Calculated properties

According to r2SCAN+rVV10, polar o-phase (Pca21) Hf$_{0.5}$Zr$_{0.5}$O$_2$(001) with CoAl(110) top and bottom contacts shorted together (8 cation planes thick, ordered alloy, CsCl-type CoAl strained to fit the film, abrupt single-domain model, polarization counted from cubic fluorite, at the interface that the polarization points away from) (remark: not checked against measurements; the electrode is strained by up to 6.9%) has an interface distance d from the film's terminal cations to the electrode's first atomic layer of 2.83 Å, an out-of-plane buckling of the electrode's atomic layer adjacent to the film of 0.84 Å, an areal charge density σ of the nearer electrode half from Bader analysis of 4.83 e/nm², a Bader atomic charge averaged over the film's outermost O atoms of -1.46 e and a maximum O–cation rumpling at the film's termination (positive for O outward) of 1.43 Å.
According to r2SCAN+rVV10, an MFM capacitor at V = 0 (film: Pca21 Hf$_{0.5}$Zr$_{0.5}$O$_2$ (001), both electrodes: W (110)) (8 cation planes thick, ordered alloy, bcc W strained to fit the film, abrupt single-domain model, polarization counted from cubic fluorite, at the interface that the polarization points away from) (remark: not checked against measurements) has an interface distance d from the film's terminal cations to the electrode's first atomic layer of 2.80 Å, an out-of-plane buckling of the electrode's atomic layer adjacent to the film of 0.22 Å, an areal charge density σ of the nearer electrode half from Bader analysis of 3.25 e/nm², a Bader atomic charge averaged over the film's outermost O atoms of -1.25 e and a maximum O–cation rumpling at the film's termination (positive for O outward) of 1.49 Å.
At the r2SCAN+rVV10 level, a tetragonal P4mm PbTiO$_3$(001) ferroelectric capacitor with Pt(001) electrodes under short-circuit boundary conditions (17 cation planes thick, ending in PbO, fcc Pt strained to fit the film, abrupt single-domain model, with Ca in place of all the outermost cations at its top interface, polarized toward the top interface, at the interface that the polarization points toward) (remark: not checked against measurements) shows an interface distance d from the film's terminal cations to the electrode's first atomic layer of 2.72 Å, an out-of-plane buckling of the electrode's atomic layer adjacent to the film of 0.09 Å, an areal charge density σ of the nearer electrode half from Bader analysis of -2.21 e/nm², a Bader atomic charge averaged over the film's outermost O atoms of -1.21 e and a maximum O–cation rumpling at the film's termination (positive for O outward) of 0.01 Å.
According to r2SCAN+rVV10, a zero-bias junction of w-GaN(0001) with Ti-terminated TiN(111) on both sides (8 cation planes thick, rock-salt TiN strained to fit the film, abrupt single-domain model, at the interface that the polarization points toward) (remark: not checked against measurements; the electrode is strained by up to 6.6%; the film reconstructed here) has an interface distance d from the film's terminal cations to the electrode's first atomic layer of 2.40 Å, an out-of-plane buckling of the electrode's atomic layer adjacent to the film of 0.00 Å, an areal charge density σ of the nearer electrode half from Bader analysis of 8.73 e/nm², a Bader atomic charge averaged over the film's outermost N atoms of -1.74 e and a maximum N–cation rumpling at the film's termination (positive for N outward) of 1.00 Å.
At the r2SCAN+rVV10 level, a tetragonal P4mm BaTiO$_3$(001) ferroelectric capacitor with Au(001) electrodes under short-circuit boundary conditions (16 cation planes thick, ending in TiO2 below and BaO above, fcc Au strained to fit the film, abrupt single-domain model, polarized toward the top interface, at the interface that the polarization points away from) (remark: not checked against measurements) shows an interface distance d from the film's terminal cations to the electrode's first atomic layer of 2.52 Å, an out-of-plane buckling of the electrode's atomic layer adjacent to the film of 0.00 Å, an areal charge density σ of the nearer electrode half from Bader analysis of 0.73 e/nm², a Bader atomic charge averaged over the film's outermost O atoms of -1.20 e and a maximum O–cation rumpling at the film's termination (positive for O outward) of 0.14 Å.
At the r2SCAN+rVV10 level, an MFM capacitor at V = 0 (film: Pca21 Hf$_{0.5}$Zr$_{0.5}$O$_2$ (001), both electrodes: Nb (110)) (8 cation planes thick, ordered alloy, bcc Nb strained to fit the film, abrupt single-domain model, polarization counted from cubic fluorite, at the interface that the polarization points toward) (remark: not checked against measurements; the film reconstructed here) shows an interface distance d from the film's terminal cations to the electrode's first atomic layer of 2.61 Å, an out-of-plane buckling of the electrode's atomic layer adjacent to the film of 0.61 Å, an areal charge density σ of the nearer electrode half from Bader analysis of 2.01 e/nm², a Bader atomic charge averaged over the film's outermost O atoms of -1.36 e and a maximum O–cation rumpling at the film's termination (positive for O outward) of 1.08 Å.
According to r2SCAN+rVV10, a shorted capacitor of polar (Pca21) Hf0.5Zr0.5O2 (001) on Ti-ended TiN(111) and under W(110) (8 cation planes thick, ordered alloy, rock-salt TiN and bcc W strained to fit the film, abrupt single-domain model, polarization counted from cubic fluorite, polarized away from the top interface, at the interface that the polarization points toward) (remark: not checked against measurements; the film became distorted at an interface; the film reconstructed here) has an interface distance d from the film's terminal cations to the electrode's first atomic layer of 2.64 Å, an out-of-plane buckling of the electrode's atomic layer adjacent to the film of 0.19 Å, an areal charge density σ of the nearer electrode half from Bader analysis of 5.90 e/nm², a Bader atomic charge averaged over the film's outermost O atoms of -1.41 e and a maximum O–cation rumpling at the film's termination (positive for O outward) of 1.56 Å.
At the r2SCAN+rVV10 level, a shorted capacitor of polar (Pca21) ZrO2 (001) between W(110) electrodes (8 cation planes thick, bcc W strained to fit the film, abrupt single-domain model, polarization counted from cubic fluorite, at the interface that the polarization points away from) (remark: not checked against measurements) shows an interface distance d from the film's terminal cations to the electrode's first atomic layer of 2.80 Å, an out-of-plane buckling of the electrode's atomic layer adjacent to the film of 0.24 Å, an areal charge density σ of the nearer electrode half from Bader analysis of 3.10 e/nm², a Bader atomic charge averaged over the film's outermost O atoms of -1.25 e and a maximum O–cation rumpling at the film's termination (positive for O outward) of 1.41 Å.
At the r2SCAN+rVV10 level, a shorted capacitor of wurtzite AlN (0001) between Cu(001) electrodes (8 cation planes thick, fcc Cu strained to fit the film, abrupt single-domain model, at the interface that the polarization points away from) (remark: not checked against measurements; the electrode is strained by up to 6.4%) shows an interface distance d from the film's terminal cations to the electrode's first atomic layer of 2.42 Å, an out-of-plane buckling of the electrode's atomic layer adjacent to the film of 0.05 Å, an areal charge density σ of the nearer electrode half from Bader analysis of 3.28 e/nm², a Bader atomic charge averaged over the film's outermost N atoms of -2.14 e and a maximum N–cation rumpling at the film's termination (positive for N outward) of 0.63 Å.
According to r2SCAN+rVV10, a shorted capacitor of tetragonal (P4mm) BaTiO3 (001) between Co-ended CoAl(001) electrodes (17 cation planes thick, ending in TiO2, CsCl-type CoAl strained to fit the film, abrupt single-domain model, at the interface that the polarization points away from) (remark: not checked against measurements) has an interface distance d from the film's terminal cations to the electrode's first atomic layer of 1.96 Å, an out-of-plane buckling of the electrode's atomic layer adjacent to the film of 0.00 Å, an areal charge density σ of the nearer electrode half from Bader analysis of 1.53 e/nm², a Bader atomic charge averaged over the film's outermost O atoms of -1.21 e and a maximum O–cation rumpling at the film's termination (positive for O outward) of 0.09 Å.
According to r2SCAN+rVV10, a zero-bias junction of FE ZrO$_2$(001) (Pca2_1) with Hf-terminated HfN(111) on both sides (8 cation planes thick, rock-salt HfN strained to fit the film, abrupt single-domain model, polarization counted from cubic fluorite, at the interface that the polarization points toward) (remark: not checked against measurements; the film reconstructed here) has an interface distance d from the film's terminal cations to the electrode's first atomic layer of 2.72 Å, an out-of-plane buckling of the electrode's atomic layer adjacent to the film of 0.30 Å, an areal charge density σ of the nearer electrode half from Bader analysis of 5.15 e/nm², a Bader atomic charge averaged over the film's outermost O atoms of -1.40 e and a maximum O–cation rumpling at the film's termination (positive for O outward) of 1.44 Å.
According to r2SCAN+rVV10, a w-Al$_{0.67}$Sc$_{0.33}$N(0001) capacitor (Al(111) electrodes, shorted, V = 0) (8 cation planes thick, ordered alloy with zigzag chains of the rarer cation, fcc Al strained to fit the film, abrupt single-domain model, with 1/3 F added for each outermost cation at its top interface, polarized away from the top interface, at the interface that the polarization points toward) (remark: not checked against measurements; an electrode reconstructed) has an interface distance d from the film's terminal cations to the electrode's first atomic layer of 2.72 Å, an out-of-plane buckling of the electrode's atomic layer adjacent to the film of 0.04 Å, an areal charge density σ of the nearer electrode half from Bader analysis of -2.79 e/nm², a Bader atomic charge averaged over the film's outermost N atoms of -2.24 e and a maximum N–cation rumpling at the film's termination (positive for N outward) of -0.50 Å.
At the r2SCAN+rVV10 level, a (001)-oriented SrNbO$_3$/P4mm-PbZr$_{0.5}$Ti$_{0.5}$O$_3$/SrNbO$_3$ heterostructure with NbO$_2$-terminated electrodes under short-circuit boundary conditions (17 cation planes thick, ending in PbO, ordered alloy, cubic perovskite SrNbO3 strained to fit the film, abrupt single-domain model, at the interface that the polarization points toward) (remark: not checked against measurements) shows an interface distance d from the film's terminal cations to the electrode's first atomic layer of 2.10 Å, an out-of-plane buckling of the electrode's atomic layer adjacent to the film of 0.06 Å, an areal charge density σ of the nearer electrode half from Bader analysis of 0.08 e/nm², a Bader atomic charge averaged over the film's outermost O atoms of -1.32 e and a maximum O–cation rumpling at the film's termination (positive for O outward) of 0.04 Å.
According to r2SCAN+rVV10, t-BaTiO$_3$(001) (space group P4mm) between TiN(001) electrodes in short circuit (17 cation planes thick, ending in TiO2, rock-salt TiN strained to fit the film, abrupt single-domain model, at the interface that the polarization points toward) (remark: not checked against measurements; the electrode is strained by up to 6.1%) has an interface distance d from the film's terminal cations to the electrode's first atomic layer of 2.10 Å, an out-of-plane buckling of the electrode's atomic layer adjacent to the film of 0.22 Å, an areal charge density σ of the nearer electrode half from Bader analysis of 2.35 e/nm², a Bader atomic charge averaged over the film's outermost O atoms of -1.30 e and a maximum O–cation rumpling at the film's termination (positive for O outward) of 0.01 Å.
At the r2SCAN+rVV10 level, a zero-bias junction of w-AlN(0001) with N-terminated TiN(111) on both sides (8 cation planes thick, rock-salt TiN strained to fit the film, abrupt single-domain model, at the interface that the polarization points away from) (remark: not checked against measurements; an electrode reconstructed) shows an interface distance d from the film's terminal cations to the electrode's first atomic layer of 2.93 Å, an out-of-plane buckling of the electrode's atomic layer adjacent to the film of 0.00 Å, an areal charge density σ of the nearer electrode half from Bader analysis of 4.13 e/nm², a Bader atomic charge averaged over the film's outermost N atoms of -2.20 e and a maximum N–cation rumpling at the film's termination (positive for N outward) of 0.57 Å.
According to r2SCAN+rVV10, a tetragonal P4mm BaTiO$_3$(001) ferroelectric capacitor with Ir(001) electrodes under short-circuit boundary conditions (17 cation planes thick, ending in BaO, fcc Ir strained to fit the film, abrupt single-domain model, at the interface that the polarization points toward) (remark: not checked against measurements) has an interface distance d from the film's terminal cations to the electrode's first atomic layer of 3.23 Å, an out-of-plane buckling of the electrode's atomic layer adjacent to the film of 0.04 Å, an areal charge density σ of the nearer electrode half from Bader analysis of -1.88 e/nm², a Bader atomic charge averaged over the film's outermost O atoms of -1.22 e and a maximum O–cation rumpling at the film's termination (positive for O outward) of -0.21 Å.